According to r2SCAN+rVV10, RbCeCoS3 (Cmcm) has a volume of 25.6 Å³ per atom.
At the r2SCAN shifted to the HSE06 gap level, Cs2Si(OH)6 (R-3, No. 148) shows a refractive index at 589 nm (across c) of 1.58 and a refractive index at 589 nm (along c) of 1.59.
According to r2SCAN+rVV10, Y4SnSe2S (Imma, No. 74) has a volume of 24.7 Å³ per atom.
At the r2SCAN+rVV10 level, CaBi5 (Cmmm) shows a nearest neighbours (Ca–Bi) of 3.32 Å and a nearest neighbours (Bi–Bi) of 3.36 Å.